First-principles data

Sn2CuBa [Cmcm, #63] by PET-OMAD-S (machine-learned potential) → volume 26.4 Å³/atom
SrCaGe [F-43m], (110) surface, 5.2 Å film by HSE → computed band gap 0.56 eV
zinc silicate-II, molybdenum incorporated on the silicon sublattice, 1/6 substitution by AM05 → net spin moment of the cell 1.917 μB, largest spin moment on one atom 1.349 μB
Ni7Co2Fe3 [C2, #5], (001) facet, film 6.0 angstroms in thickness by GGA-PBEsol → magnetic moment 1.39 μB/atom